Within HSE06, Br_O (site 1 of 2) in orthorhombic perovskite scandium orthoaluminate (1 in 24) (remark: doubtful: the cell, or its vacuum, may be too small for this result) is found to have a computed width of the largest electronic gap close to EF of 4.295 eV, a computed HOMO-LUMO energy gap ΔEHL of 1.696 eV and a largest on-site spin moment of 0.327 μB.